Simulation summary

Formula	System	Theory	Remark	¹⁷O C_Q [MHz]	Asymmetry parameter of the nuclear quadrupole interaction
underdense amorphous InGaZnO4 of density 5.53 g/cm³	O atom (neighbours In at 2.07 Å (which has 4 O), Zn at 2.12 Å (4 O), In at 2.14 Å (5 O), In at 2.18 Å (5 O); 2.53 Å from the defect) at an O vacancy holding one H (charge +1; as H on metal; the missing O was bonded to 1 In, 1 Ga and 1 Zn; nearest metals Ga at 1.7 Å, Zn at 2.0 Å, In at 2.3 Å, Ga at 2.8 Å and Ga at 3.3 Å)	HSE06 on r²SCAN geometries	such values missed their lab check; a learned potential made the glass; includes a lasting rearrangement of the glass	-3.69	0.82